First-principles data

| crystal | symmetry | case | theory | result |
|---|---|---|---|---|
| B5Al3PSb7 | Pmm2 | - | r²SCAN | longest P–X distance (X = first-shell neighbor) 2.034 Å |
| Ba₄RhP | C2/m, No. 12 | (001) in-plane biaxial strain of -0.8% | r²SCAN | longest P–X distance (X = first-shell neighbor) 3.143 Å; out-of-plane strain normal to (001) 0.482 % |
| PF3 | Ama2 | +1.5% biaxial strain in the (100) plane | HSE06+D3 | longest P–X distance (X = first-shell neighbor) 1.578 Å; out-of-plane strain normal to (100) -0.854 % |
| C₉H₇P₃ | P1̄, No. 2 | - | HSE06+D3 | longest P–X distance (X = first-shell neighbor) 1.820 Å |
| Ga₃Al₃Sb₂PAs₃ | Cm, No. 8 | uniaxial strain ∥ [100]: +3% | HSE | longest P–X distance (X = first-shell neighbor) 2.434 Å; mean strain normal to the load axis -0.692 % |
| In3Al2B3P8 | P222 | +2% biaxial strain in the (010) plane | r²SCAN | longest P–X distance (X = first-shell neighbor) 2.491 Å; out-of-plane strain normal to (010) -1.903 % |
| BaAu₂P₄ | Fddd, No. 70 | at 6 GPa | HSE | longest P–X distance (X = first-shell neighbor) 2.341 Å; relative change in volume ΔV/V0 -11.55 % |
| NbP2 | C2/m | +3% biaxial strain in the (001) plane | r²SCAN | longest P–X distance (X = first-shell neighbor) 3.036 Å; out-of-plane strain normal to (001) -2.246 % |
| In₅GaP₄Sb₂ | Pmm2, No. 25 | - | r²SCAN | longest P–X distance (X = first-shell neighbor) 2.582 Å |
| ZnSnAsP | I2₁2₁2₁, No. 24 | uniaxial strain ∥ [100]: +1.2% | HSE | longest P–X distance (X = first-shell neighbor) 2.536 Å; mean strain normal to the load axis -0.369 % |